DFT results

When ordered PbZr0.5Ti0.5O3 in Pmm2, no. 25 (+1.6% biaxial strain in the (001) plane, other dimensions held) is calculated with WC, the calculated E_gap is 2.27 eV. We ran PET-OMAD-S (machine-learned potential) on HfTiO4 in Pmn21 (+1.5% biaxial strain in the (001) plane) and found that its V/N is 18.6 Å³ per atom. We ran mBJ on ordered Al1.5In0.5O3 in R3, no. 146 and found that its CBM effective mass is 0.41 m₀. When BiTiO3 in Pm-3m, no. 221 is calculated with PBEsol (remark: without LO-TO splitting), the maximum zone-center phonon frequency (no LO-TO splitting) is 537 cm^-1.